compound, case, theory, remark, "Ea,overall incl. desorption (largest energy increase from any state to a later one) [eV]"
α-cristobalite SiO2(101) surface with a single-silanol density of 4.9 nm⁻², "reaction O-Sb(OEt)2* + Se(SiMe3)2 → O-Sb(OEt)(Se(SiMe3))* + SiMe3(OEt) (ligand swap with a co-reactant; following O-H* + Sb(OEt)3 → O-Sb(OEt)2* + EtOH; the grafted Sb is bonded to one O of the surface), 1.63 nm² simulation cell", r2SCAN+rVV10, not checked against measurements; includes a rearrangement after desorption, 0.93
monoclinic HfO2(-111) with hydroxyl coverages of 2.3 OH/nm² (terminal) and 2.3 OH/nm² (bridging), "reaction O-H* + Ta(NtBu)(NEt2)3 → O-Ta(NtBu)(NEt2)2* + HNEt2 (first ligand exchange), 1.31 nm² simulation cell", HSE06-D3(BJ)//r2SCAN+rVV10, "r2SCAN+rVV10 missed its lab check on barriers; the path ends above the lowest product, and the step's own rise may be far lower", 1.17